An In atom (with a share of the trapped electrons; neighbours O at 2.15, 2.17, 2.19 and 2.33 Å; nearest metal In at 2.78 Å; 1.99 Å from the defect) at an O vacancy holding one H (charge -1; as H on metal; the missing O was bonded to 2 In and 1 Zn; nearest metals In at 1.4 Å, In at 2.0 Å, Zn at 3.1 Å, Zn at 3.2 Å and In at 3.7 Å) in amorphous In-Zn oxide (In:Zn = 2:1) was studied in r2SCAN ΔSCF (remark: not checked against measurements; a learned potential made the glass; metals trap two of the electrons, and in HSE06 such forms are almost never as stable as charge +1; includes a lasting rearrangement of the glass; without the cell's charged background, about 0.2 eV higher per unit of positive charge), where its core-level In 3d binding-energy shift (relative to its element's mean in the defect-free film) equals -0.11 eV.
An In atom (with a share of the trapped electrons; neighbours O at 2.12, 2.17 and 2.22 Å; H at 2.22 Å; nearest metal In at 2.92 Å; 1.65 Å from the defect) at an O vacancy holding one H (charge -1; as H on metal; the missing O was bonded to 3 In; nearest metals In at 1.7 Å, In at 1.7 Å, In at 2.2 Å, Zn at 3.1 Å and Zn at 3.3 Å) in low-density amorphous structure of InGaZnO4 at 4.75 grams per cubic centimetre was studied in r2SCAN ΔSCF (remark: not checked against measurements; a learned potential made the glass; it may ionize in a larger cell; metals trap two of the electrons, and in HSE06 such forms are almost never as stable as charge +1; without the cell's charged background, about 0.2 eV higher per unit of positive charge), where its core-level In 3d binding-energy shift (relative to its element's mean in the defect-free film) equals -0.77 eV.